SnPd7Te8 (space group No. 8), far configuration
functional: MACE-MPA-0 (machine-learned potential)
interaction energy of the pair (negative for attraction): -0.026 eV

HfMo11Ge4 (space group No. 71), near configuration
functional: HSE12
remark: doubtful: it includes the strain energy of another functional's geometry
interaction energy of the pair (negative for attraction): 0.483 eV

Ni17Si (space group No. 187), far configuration
functional: r2SCAN
remark: doubtful: it includes the strain energy of another functional's geometry
interaction energy of the pair (negative for attraction): -0.077 eV

PtAu5Zn2 (space group No. 6), near configuration
functional: r2SCAN+SOC
remark: doubtful: it includes the strain energy of another functional's geometry
interaction energy of the pair (negative for attraction): -0.125 eV